non-crystalline Si32.2Ba1.7O66.1 | r²SCAN+rVV10 (remark: a learned potential made the glass; this method failed its lab check; its conductivities tend to be low) | κAF at 600 K 1.11 W/(m K)
non-crystalline Si25.9Mg10.9Ca3.6O45.8N13.7 | r²SCAN+rVV10 (remark: a learned potential made the glass; this method failed its lab check; its conductivities tend to be low) | κAF at 600 K 1.25 W/(m K)
amorphous As22Se61Te17 | r²SCAN+rVV10 (remark: a learned potential made the glass; this method failed its lab check; its conductivities tend to be low) | κAF at 600 K 0.140 W/(m K)
non-crystalline Si21Ge8.3Zr4O66.7 | r²SCAN+rVV10 (remark: a learned potential made the glass; the cells have voids; this method failed its lab check; its conductivities tend to be low) | κAF at 100 K 0.395 W/(m K) | κAF at 150 K 0.516 W/(m K) | κAF at 200 K 0.595 W/(m K) | κAF at 250 K 0.650 W/(m K) | κAF at 400 K 0.750 W/(m K) | κAF at 500 K 0.787 W/(m K)
non-crystalline In25.5Ge8.6Zn5.1O60.7 | r²SCAN+rVV10 (remark: a learned potential made the glass; this method failed its lab check; its conductivities tend to be low) | κAF at 100 K 0.426 W/(m K) | κAF at 150 K 0.551 W/(m K) | κAF at 200 K 0.634 W/(m K) | κAF at 250 K 0.690 W/(m K) | κAF at 400 K 0.775 W/(m K) | κAF at 500 K 0.800 W/(m K)
non-crystalline Zr30.5La3.4O66.1 | r²SCAN+rVV10 (remark: a learned potential made the glass; this method failed its lab check; its conductivities tend to be low) | κAF at 100 K 0.487 W/(m K) | κAF at 150 K 0.697 W/(m K) | κAF at 200 K 0.844 W/(m K) | κAF at 250 K 0.946 W/(m K) | κAF at 400 K 1.10 W/(m K) | κAF at 500 K 1.15 W/(m K)
non-crystalline InSe (atomic ratio In:Se = 19:81) | r²SCAN+rVV10 (remark: a learned potential made the glass; this method failed its lab check; its conductivities tend to be low) | κAF at 100 K 0.142 W/(m K) | κAF at 150 K 0.149 W/(m K) | κAF at 200 K 0.152 W/(m K) | κAF at 250 K 0.154 W/(m K) | κAF at 400 K 0.156 W/(m K) | κAF at 500 K 0.156 W/(m K)
amorphous Al40Ta37Zr18Si5 oxide | r²SCAN+rVV10 (remark: a learned potential made the glass; this method failed its lab check; its conductivities tend to be low) | κAF at 600 K 0.990 W/(m K)
non-crystalline C:H (60 at.% C and 40 at.% H, 1.737 g/cc) | r²SCAN+rVV10 (remark: a learned potential made the glass; this method failed its lab check; its conductivities tend to be low) | κAF at 600 K 1.30 W/(m K)
non-crystalline Al21.6P8.9Si5O64.5 | r²SCAN+rVV10 (remark: a learned potential made the glass; this method failed its lab check; its conductivities tend to be low) | κAF at 600 K 1.20 W/(m K)
amorphous Ti0.37Si0.33Nb0.3O2.15 | r²SCAN+rVV10 (remark: a learned potential made the glass; this method failed its lab check; its conductivities tend to be low) | κAF at 100 K 0.422 W/(m K) | κAF at 150 K 0.584 W/(m K) | κAF at 200 K 0.700 W/(m K) | κAF at 250 K 0.784 W/(m K) | κAF at 400 K 0.934 W/(m K) | κAF at 500 K 0.987 W/(m K)
non-crystalline Al24Hf18.1O28.9N28.9 | r²SCAN+rVV10 (remark: a learned potential made the glass; this method failed its lab check; its conductivities tend to be low) | κAF at 100 K 0.341 W/(m K) | κAF at 150 K 0.507 W/(m K) | κAF at 200 K 0.642 W/(m K) | κAF at 250 K 0.746 W/(m K) | κAF at 400 K 0.926 W/(m K) | κAF at 500 K 0.986 W/(m K)
non-crystalline AsSe (atomic ratio As:Se = 14:86) | r²SCAN+rVV10 (remark: a learned potential made the glass; this method failed its lab check; its conductivities tend to be low) | κAF at 600 K 0.135 W/(m K)
amorphous Sn63Ga27Zn10 oxide | r²SCAN+rVV10 (remark: a learned potential made the glass; this method failed its lab check; its conductivities tend to be low) | κAF at 600 K 0.932 W/(m K)
non-crystalline Si24.7Al6.1Mg5.3Zr4.5O32.7N26.7 | r²SCAN+rVV10 (remark: a learned potential made the glass; this method failed its lab check; its conductivities tend to be low) | κAF at 600 K 1.33 W/(m K)
amorphous Ti52La36Al12 oxide | r²SCAN+rVV10 (remark: a learned potential made the glass; this method failed its lab check; its conductivities tend to be low) | κAF at 100 K 0.413 W/(m K) | κAF at 150 K 0.586 W/(m K) | κAF at 200 K 0.714 W/(m K) | κAF at 250 K 0.806 W/(m K) | κAF at 400 K 0.957 W/(m K) | κAF at 500 K 1.00 W/(m K)
non-crystalline Al24La16O60 | r²SCAN+rVV10 (remark: a learned potential made the glass; this method failed its lab check; its conductivities tend to be low) | κAF at 600 K 0.985 W/(m K)
non-crystalline C:H (66.7 at.% C and 33.3 at.% H, 1.8 g/cc) | r²SCAN+rVV10 (remark: a learned potential made the glass; this method failed its lab check; its conductivities tend to be low) | κAF at 600 K 1.54 W/(m K)
non-crystalline In15.6Ga10.2Sn9Zn4.3O60.9 | r²SCAN+rVV10 (remark: a learned potential made the glass; this method failed its lab check; its conductivities tend to be low) | κAF at 600 K 0.924 W/(m K)
non-crystalline Al30.3Si6.1Ti1.9O61.6 | r²SCAN+rVV10 (remark: a learned potential made the glass; this method failed its lab check; its conductivities tend to be low) | κAF at 100 K 0.530 W/(m K) | κAF at 150 K 0.832 W/(m K) | κAF at 200 K 1.06 W/(m K) | κAF at 250 K 1.23 W/(m K) | κAF at 400 K 1.52 W/(m K) | κAF at 500 K 1.62 W/(m K)
amorphous H50Si32N18 at 1.859 g/cm³ | r²SCAN+rVV10 (remark: a learned potential made the glass; this method failed its lab check; its conductivities tend to be low) | κAF at 100 K 0.269 W/(m K) | κAF at 150 K 0.353 W/(m K) | κAF at 200 K 0.415 W/(m K) | κAF at 250 K 0.463 W/(m K) | κAF at 400 K 0.562 W/(m K) | κAF at 500 K 0.601 W/(m K)
amorphous Si68P20K12 oxide | r²SCAN+rVV10 (remark: a learned potential made the glass; this method failed its lab check; its conductivities tend to be low) | κAF at 100 K 0.382 W/(m K) | κAF at 150 K 0.512 W/(m K) | κAF at 200 K 0.603 W/(m K) | κAF at 250 K 0.670 W/(m K) | κAF at 400 K 0.791 W/(m K) | κAF at 500 K 0.837 W/(m K)
non-crystalline GeAsTeS (atomic ratio Ge:As:Te:S = 12:30:26:32) | r²SCAN+rVV10 (remark: a learned potential made the glass; this method failed its lab check; its conductivities tend to be low) | κAF at 600 K 0.145 W/(m K)
non-crystalline GaTeS (atomic ratio Ga:Te:S = 8:80:12) | r²SCAN+rVV10 (remark: a learned potential made the glass; the alloy has partly unmixed; this method failed its lab check; its conductivities tend to be low) | κAF at 100 K 0.130 W/(m K) | κAF at 150 K 0.135 W/(m K) | κAF at 200 K 0.137 W/(m K) | κAF at 250 K 0.138 W/(m K) | κAF at 400 K 0.139 W/(m K) | κAF at 500 K 0.139 W/(m K)